First-principles data

- TiV₂O₄ (Fd-3m): Boltzmann equation in r²SCAN+U relative contribution of phonon coherences to the lattice thermal conductivity at 300 K (BTE, r2SCAN+U) 1.92 %, mode-averaged phonon linewidth normalized by frequency at 300 K in r2SCAN with a Hubbard U correction 0.7 %
- Ba₃DyRuIrO₉ (P6₃mc): DFT-r2SCAN crystal density 7.71 g cm⁻³, formation energy ΔEcp relative to the most competing phases 2 meV atom⁻¹
- Sb₂As₃Se₉ (P2₁/c): r²SCAN+rVV10 crystal density 4.95 g cm⁻³, formation energy ΔEcp relative to the most competing phases 118 meV atom⁻¹, cohesive energy 2.85 eV per atom
- Sm₂TlTe (Fm-3m): DFT-HSE06 formation energy from the elements -0.76 eV per atom
- Mg₂In₇ (10-10) surface (P-31m): DFT-r2SCAN WF 3.94 eV
- AgCuZnSiTe₄ (I-4): perturbation theory (r²SCAN) AMSET input high-frequency relative permittivity 10.7
- zinc-blende GeSi (F-43m): DFT-HSE06 mean atomic volume 21.4 Å³/atom
- NdPd₂O₄ (I4₁/a), gap: HSE06: an index that was given by hand (remark: with an index that was given by hand) best focus (BF) difference between two pitches on the photomask 6.5 nm, thickness giving an optical density (OD) of 3 at a wavelength of 193 nm 78 nm, contrast of the reticle's dense line/space pattern 99.4 %, refractive index n of the film at 193 nm 1.98, Im(ñ) of the film at 193 nm 1.35
- Cu₂CdGeTe₂S₂ (C2): strained cells' levels (r²SCAN, without spin-orbit coupling) electron DP constant 5.8 eV
- MgGeAs2 (I-42d): PBEsol, with HSE06's band energies acoustic-phonon resistivity share ρac/ρ for electrons (nearest 5%) 5 %, momentum relaxation time τm of electrons 250 fs, electron mobility along the highest-mobility axis (full matrix elements) 4100 cm² V⁻¹ s⁻¹, thermopower magnitude at an electron density of 10¹⁸ cm⁻³ from the same model 180 uV/K, n-type density-of-states effective mass from HSE06 bands 0.11 m0, acoustic-phonon share of the inverse hole mobility 1/μh (nearest 5%) 5 %
- lithium metathioborate (LiBS₂) (I-42d), start: r²SCAN, carriers: holes: G₀W₀@r²SCAN, with spin-orbit coupling where it matters, at 300 K G0W0 hole density-of-states effective mass 0.51 m0
- Fe₂O(BO₃) warwickite (P2₁/c): r²SCAN+U+rVV10 IR intensity of the strongest mode 1554 km/mol per formula unit, ΣI_IR/V (all modes) 91.10 km/mol per Å³, ratio of strongest-line to total infrared intensity (I_max/I_tot) 25 %, ω_max(Γ) without LO-TO splitting 1371 cm^-1
- SrBiO₃ (R3): DFT-r2SCAN shear modulus 36 GPa, Young's modulus E 97 GPa
- Ag2Ga2SeS3 (C2), (101) surface: DFT-r2SCAN surface energy per unit area 0.47 J/m2
- MgInON (Pca21): DFT-HSE06 calculated energy band gap 1.96 eV
- HfZrSb (112) surface (I4/mmm): DFT-r2SCAN WF 3.88 eV
- antiperovskite La₃InC: DFT-PBEsol bulk modulus K 60 GPa
- TmCo2Ga3 (Cmcm): DFT-r2SCAN (remark: 4f moments left out) largest atomic magnetic moment 0.79 Bohr magnetons, saturation magnetic polarisation Js 0.00 T, absolute spin polarisation at the Fermi level 0.00 %, FM stabilisation energy against the most favourable competing order -10 meV per magnetic atom
- Ba3Ta2O7 (I4/mmm): DFT-r2SCAN mean atomic volume 15.0 Å³/atom
- Cu2InGaTe4 (I-4): HSE06, with r²SCAN's spin-orbit correction calculated photodiode band gap 0.97 eV
- Zn₂HfO₄ (P4₁22): DFT-HSE06 mean atomic volume 11.8 Å³/atom
- PbTi₃O₇ (P2₁/m), temperature: 300: DFT-HSE06 largest principal value of the lattice thermal conductivity tensor at 300 K (HSE06, phonon BTE) 3.87 W/(m K), average isotopically pure lattice thermal conductivity at 300 K (BTE, HSE06) 2.60 W/(m K), 4-phonon scattering normalised by total scattering for heat-transporting modes at 300 K (phonon Boltzmann equation, HSE06 hybrid DFT) 13.6 %, mean free path above which phonons carry half of the heat at 300 K (Boltzmann transport, HSE06) 4.3 nm, BTE-calculated a-axis lattice thermal conductivity κL at T = 300 K at the HSE06 level 2.26 W/(m K), HSE06 phonon thermal conductivity in the b direction at 300 K from Boltzmann transport theory 3.87 W/(m K)
- L10 PdCd, start: PBEsol: G₀W₀@PBEsol excited-electron lifetime at 2 eV from one-shot GW on top of PBEsol 12.6 fs, PBEsol+G₀W₀ inelastic mean free path (IMFP) of 2 eV electrons 18.1 nm, G0W0/PBEsol hot-hole lifetime at 2 eV 12.0 fs, hole IMFP at 2 eV from PBEsol-based G0W0 2.7 nm, PBEsol+G₀W₀ inelastic mean free path (IMFP) of 5 eV electrons 3.8 nm
- La₂NiRhO₆ (P2₁/c): r²SCAN with the gap of HSE06, with independent particles Im(ñ) of the film at 193 nm 0.87, refractive index n of the film at 193 nm 2.11, thickness giving an optical density (OD) of 3 at a wavelength of 193 nm 120 nm
- Zr₃ON (C2/m): DFT-r2SCAN crystal density 6.99 g cm⁻³, formation energy ΔEcp relative to the most competing phases 91 meV atom⁻¹, cohesive energy 6.84 eV per atom, density of states at the Fermi energy 0.47 per eV per atom
- Ba₈In₈O₁₉ (Cm), temperature: 300, mass of: Ba, mass: 226.0: Boltzmann equation in r²SCAN, with Ba's mass set to 226 wave-like tunneling fraction of the lattice thermal conductivity at 300 K from the Boltzmann transport equation in r2SCAN with the mass of one element altered 24.12 %, 4-phonon to total scattering rate ratio τ_4ph⁻¹/τ_tot⁻¹ for heat-carrying modes with one element's mass rescaled (phonon BTE, r2SCAN, 300 K) 9.1 %, mean free path Λ50 at which the normalized cumulative κ_lat reaches 0.5 (r²SCAN BTE, one element's mass modified, T = 300 K) 41.1 nm, κL along a at 300 K (BTE, r2SCAN, one element's mass modified) 1.83 W/(m K), r2SCAN lattice thermal conductivity κ_lat in the b direction at 300 K from the Boltzmann transport equation with one element's mass altered 1.58 W/(m K), phonon thermal conductivity in the c direction at 300 K from the BTE with r2SCAN force constants and one element assigned a different mass 1.94 W/(m K)
- LaNiCd (Cmcm): DFT-r2SCAN formation energy from the elements -0.33 eV per atom
- Ba₂Ag₃In₂ (Cmcm): phonons alone in r²SCAN, at 300 K electron MFP at 300 K from r²SCAN 5.3 nm
- Sc₅O₅N (Cm): r²SCAN, with independent particles Im(ñ) of the film at 193 nm 0.62, refractive index n of the film at 193 nm 2.52
- titanium trialuminide (TiAl₃) (I4/mmm): DFT-r2SCAN mean atomic volume 15.6 Å³/atom
- TlHfTe₂ (P-3m1): r²SCAN+rVV10, from the Fermi surface mean plasma frequency 3.76 eV
- Mn₄RhS₈ (C2/m): Boltzmann equation in r²SCAN off-diagonal fraction κOD/κL at 300 K (BTE, r2SCAN) 3.84 %, mean relative spectral width of the phonon modes at 300 K from Boltzmann transport theory at the r²SCAN level 1.24 %